Computed values

At the r²SCAN+rVV10 with HSE06 band edges level, chalcopyrite MgGeAs2 (001)/cubic BaSnO3 (100) shows a valence offset (film less substrate) of 2.74 eV and a conduction offset (film less substrate) of 1.66 eV.
According to r²SCAN+rVV10, monolayer Bi2Te3 on Re(10-10) (remark: the sheet didn't stay whole) has a unrelaxed work of separation of 3.43 J/m², a spacing of 1.91 Å, a work function of the contact of 4.84 eV and a change of vacuum level on adding the sheet of -0.270 eV.